Simulation summary

[a learned potential, harmonic, on a structure that the potential relaxed and DFT didn't] NaBa3SbO6 [R-3c]: lowest optical phonon at Γ (negative if imaginary) by a learned potential = 84 cm⁻¹, highest phonon at Γ without the LO shift by a learned potential = 623 cm⁻¹, lowest phonon among the waves that double the cell (negative if imaginary) by a learned potential = 62 cm⁻¹, most imaginary phonon (negative, or 0 if there is none) by a learned potential = 0 cm⁻¹, top of the phonon spectrum by a learned potential = 635 cm⁻¹, mean phonon frequency by a learned potential = 278 cm⁻¹
[a learned potential, harmonic, on a structure that the potential relaxed and DFT didn't] B4O5S [No. 1]: lowest optical phonon at Γ (negative if imaginary) by a learned potential = 100 cm⁻¹, highest phonon at Γ without the LO shift by a learned potential = 1497 cm⁻¹, lowest phonon among the waves that double the cell (negative if imaginary) by a learned potential = 19 cm⁻¹, most imaginary phonon (negative, or 0 if there is none) by a learned potential = 0 cm⁻¹, top of the phonon spectrum by a learned potential = 1575 cm⁻¹, mean phonon frequency by a learned potential = 669 cm⁻¹
[PET-MAD, harmonic (on a structure that the potential relaxed and DFT didn't)] RbPbF3 [Pnma]: lowest optical phonon at Γ (negative if imaginary) by a learned potential = 21 cm⁻¹, highest phonon at Γ without the LO shift by a learned potential = 394 cm⁻¹, lowest phonon among the waves that double the cell (negative if imaginary) by a learned potential = 13 cm⁻¹, most imaginary phonon (negative, or 0 if there is none) by a learned potential = 0 cm⁻¹, top of the phonon spectrum by a learned potential = 394 cm⁻¹, mean phonon frequency by a learned potential = 131 cm⁻¹
[PET-MAD, harmonic, on a structure that the potential relaxed and DFT didn't] Cu3RhCl6 [No. 146]: lowest optical phonon at Γ (negative if imaginary) by a learned potential = 38 cm⁻¹, highest phonon at Γ without the LO shift by a learned potential = 381 cm⁻¹, lowest phonon among the waves that double the cell (negative if imaginary) by a learned potential = 26 cm⁻¹, most imaginary phonon (negative, or 0 if there is none) by a learned potential = 0 cm⁻¹, top of the phonon spectrum by a learned potential = 383 cm⁻¹, mean phonon frequency by a learned potential = 176 cm⁻¹
[a learned potential, harmonic, on a structure that the potential relaxed and DFT didn't] Cs2Ba2Mg3(CO3)6 [No. 148]: lowest optical phonon at Γ (negative if imaginary) by a learned potential = 29 cm⁻¹, highest phonon at Γ without the LO shift by a learned potential = 1486 cm⁻¹, lowest phonon among the waves that double the cell (negative if imaginary) by a learned potential = 17 cm⁻¹, most imaginary phonon (negative, or 0 if there is none) by a learned potential = 0 cm⁻¹, top of the phonon spectrum by a learned potential = 1586 cm⁻¹, mean phonon frequency by a learned potential = 532 cm⁻¹
[PET-MAD, harmonic, on a structure that the potential relaxed and DFT didn't] lead dichloride [No. 225]: lowest optical phonon at Γ (negative if imaginary) by a learned potential = 74 cm⁻¹, highest phonon at Γ without the LO shift by a learned potential = 178 cm⁻¹, lowest phonon among the waves that double the cell (negative if imaginary) by a learned potential = 28 cm⁻¹, most imaginary phonon (negative, or 0 if there is none) by a learned potential = 0 cm⁻¹, top of the phonon spectrum by a learned potential = 210 cm⁻¹, mean phonon frequency by a learned potential = 105 cm⁻¹
[PET-OMat, harmonic (on a structure that the potential relaxed and DFT didn't)] MnIBr [No. 17]: lowest optical phonon at Γ (negative if imaginary) by a learned potential = 41 cm⁻¹, highest phonon at Γ without the LO shift by a learned potential = 221 cm⁻¹, lowest phonon among the waves that double the cell (negative if imaginary) by a learned potential = 9 cm⁻¹, most imaginary phonon (negative, or 0 if there is none) by a learned potential = 0 cm⁻¹, top of the phonon spectrum by a learned potential = 228 cm⁻¹, mean phonon frequency by a learned potential = 101 cm⁻¹
[PET-MAD, harmonic (on a structure that the potential relaxed and DFT didn't)] YNb2N4 [No. 12]: lowest optical phonon at Γ (negative if imaginary) by a learned potential = 109 cm⁻¹, highest phonon at Γ without the LO shift by a learned potential = 708 cm⁻¹, lowest phonon among the waves that double the cell (negative if imaginary) by a learned potential = 51 cm⁻¹, most imaginary phonon (negative, or 0 if there is none) by a learned potential = 0 cm⁻¹, top of the phonon spectrum by a learned potential = 708 cm⁻¹, mean phonon frequency by a learned potential = 341 cm⁻¹